First-principles data

- low quartz (SiO$_2$), hydrogen at an interstitial site adjacent to a substitutional boron impurity at the silicon site ($\mathrm{H_{i}}$–$\mathrm{B_{Si}}$), charge 0, C1 symmetry, local vibrational mode: the 6th highest of 7, in a phonon gap: DFT (r2SCAN) modal KE fraction (nearby Si, 3rd highest value of 3) 0.07, mode kinetic energy fraction on O at 1.37 Å from the defect's B 0.04
- monoclinic HfO2 (P21/c), Nb on Hf's site next to interstitial H, charge 0, C1 symmetry, local vibrational mode: the highest of 3, mainly a stretch of Nb-H: DFT (r2SCAN) KE(defect H)/KE(mode) 0.99